First-principles data

With hybrid DFT (HSE06), we obtain for the point defect Ga_Si in Mn5Si3-type Y5Si3 (1 out of 12) a D(E) averaged from about 0.4 eV below to about 0.4 eV above EF of 0.427 states/eV per atom. Calculations on a neutral Ta vacancy in TaWCN (P-6m2) (32-atom cell, from the pure elements) with PET-MAD-S 1.6 (machine-learned potential) yield a formation enthalpy of 2.92 eV. Calculations on the point defect Ge_Si in BeAg2SiS4 (I-4, no. 82) (1 out of 5) with DFT-PBEsol yield a substitution energy E_sub of 0.95 eV. Calculations on Ca2W2N5 (calcium tungsten nitride) (C2/m, no. 12) with PET-MAD-S 1.6 (machine-learned potential) yield an atomic volume of 14.7 Å^3/atom. Calculations on the point defect K_Ca in titanite-type CaGe2O5 (C2/c, no. 15) (1 out of 4) with DFT (r2SCAN) (remark: doubtful) yield a calculated largest energy gap near the Fermi level of 2.592 eV. Calculations on the (010) surface plane of Y5HfN6 (yttrium hafnium nitride) (C2/m, no. 12) (10.1 Å thin film) with hybrid DFT (HSE06) yield a D(E) averaged from about 0.2 eV below to about 0.2 eV above EF of 0.212 states/eV per atom. Calculations on ordered Ba2Si0.5Ge0.5 (R-3m, no. 166) with r2SCAN+D3(BJ)+SOC (remark: doubtful: it includes the strain energy of another functional's geometry) yield a formation enthalpy of -0.52 eV per atom. Calculations on MgAl2S4 (magnesium thioaluminate) (I-42m, no. 121) with DFT-PBEsol yield a harmonic mean of the directional hole effective masses of 1.099 m_e, a G_VRH of 20.31 GPa, an isotropic Young's modulus in the Voigt–Reuss–Hill (VRH) scheme of 52.80 GPa, a C11 of 66.43 GPa, a C12 of 53.12 GPa and a C13 of 27.39 GPa. Calculations on a neutral Ti-on-Cu antisite (16-fold site) in TiCu5 (F-43m) (24-atom cell) with DFT-PBEsol yield a D(E) averaged from about 0.4 eV below to about 0.4 eV above EF of 0.868 states/eV per atom. Calculations on the Nb-Fe-Cu-Ni compound Nb6Fe2CuNi (Fmm2, no. 42) with DFT (r2SCAN) yield a calculated band gap Eg of 0.00 eV. Calculations on the Mg-Ti-Mo compound MgTi2Mo (P4/mmm, no. 123) with hybrid DFT (HSE06) (remark: doubtful: it includes the strain energy of another functional's geometry) yield a formation enthalpy of -0.01 eV per atom. With MS-B86bl, we obtain for FeCo3Ge (iron cobalt germanide) (Cmcm, no. 63) a D(E) averaged from about 0.2 eV below to about 0.2 eV above EF of 0.461 states/eV per atom, an electron spin polarization in an energy window around EF of -18.39 % and a maximum local spin moment of 2.880 Bohr magnetons.